DFT results

Compound; Space group; Theory; Remark; Alloy formation enthalpy from the C2/m parent compounds AlSCl and AlSeCl [meV per atom]
Al2SeSCl2; #2; revTPSS; doubtful: it includes the strain energy of another functional's geometry; 0.428